Simulation summary

At the SevenNet-0 (machine-learned potential) level, SnPb3SeSTe2 (Pm) (Pm chemical order, 20% hetero-pairs) shows a total energy with respect to the Pm configuration with 40% unlike-atom pairs of -1.976 meV atom⁻¹.